DFT results

crystal & symmetry & system & experimental value & theory & remark & result \\
\hline
SnSi3 & Fmm2 & +5.4% shear strain between [100] and [001] & - & rSCAN & - & strain energy 9.749 meV/atom; shear stress component 2.329 GPa \\
WZr$_{2}$HfCl$_{12}$ & R$\bar{3}$m & - & - & PBEsol & doubtful & D(E) averaged from about 0.4 eV below to about 0.4 eV above E$_{F}$ 0.435 states/eV per atom \\
InSc$_{2}$N$_{3}$ & Immm & (001) plane strained biaxially by -1.2% & - & PBEsol & without LO-TO splitting & highest-frequency Γ mode without LO–TO splitting 552 cm-1 \\
Ni$_{2}$Fe & I4/mmm & - & - & CHGNet 0.3.0 (machine-learned potential) & - & minimum optical phonon frequency ω$_{min}$ at the Γ point (imaginary modes negative) 117.2 cm-1 \\
Bi$_{2}$Se$_{2}$Te & - & 2D sheet, biaxially strained in plane by +2% & - & LDA & without LO-TO splitting & highest-frequency Γ mode without LO–TO splitting 167 cm-1 \\
Ga$_{4}$Ru$_{3}$ & C2/m & (100) plane strained biaxially by +1% & - & r²SCAN & - & D(E) averaged from about 0.2 eV below to about 0.2 eV above E$_{F}$ 0.703 states/eV per atom \\
Ba2STe & R-3m & -0.75% biaxial strain in the (0001) plane & - & r²SCAN & - & a-axis lattice constant 4.715 angstrom; cell parameter along the c axis 23.62 angstrom; density ρ 4.758 g cm⁻³; mean distance to the closest neighbouring atom 3.310 angstrom; shortest S–X distance (X in the first shell) 3.258 angstrom; maximum distance from S to its first-shell neighbors 3.258 angstrom \\
β-FeB & Pnma & +2% biaxial strain in the (001) plane, other dimensions held & unstrained FeB (FeB type, Pnma): saturation moment per atom = 0.56 μB (bulk magnetic measurements) & PBE & - & net magnetic moment μ 0.62 μ_B/atom \\
ZnMgTe$_{2}$ & R3m & ε_[11$\bar{2}$0] = -1.5%, uniaxial & - & vdW-DF-cx & - & strain energy 1.030 meV/atom; applied uniaxial stress (σ > 0 for tension) -0.664 GPa \\
ZrN & P6$_{3}$/mmc & initial structure: P$\bar{3}$m1 & ZrN (Fm-3m): formation enthalpy = -87 kcal/mol (298 K) & PBE & doubtful: it includes the strain energy of another functional's geometry & enthalpy of formation -1.71 eV per atom \\
CrV$_{3}$Pr & Pbcm & - & - & PBE & - & cell volume per atom 18.4 Å³ per atom \\
C & - & 2D sheet, biaxially strained in plane by -0.8% & - & SCC-DFTB+LJ (tight binding) & - & minimum optical phonon frequency ω$_{min}$ at the Γ point (imaginary modes negative) 775.3 cm-1 \\
AlGa$_{2}$ScO$_{6}$ & R3 & - & - & PBE & - & cell volume per atom 10.2 Å³ per atom \\
VCu$_{2}$MgO$_{4}$ & P$\bar{6}$m2 & - & - & r²SCAN & - & computed E$_{g}$ 0.00 eV \\
WMo2N3 & P-6m2 & +2% biaxial strain in the (11-20) plane & - & PBEsol & - & D(E) averaged from about 0.4 eV below to about 0.4 eV above E$_{F}$ 0.486 states/eV per atom; strain energy 18.66 meV/atom; average in-plane normal stress (+ tensile, − compressive) 14.84 GPa \\
Mo$_{2}$SSe$_{3}$ & P$\bar{3}$m1 & P$\bar{3}$m1-type order, 5% pairs of dissimilar atoms & - & PBE+D3(BJ) & - & energy relative to the P3m1 ordering 1.367 meV/atom \\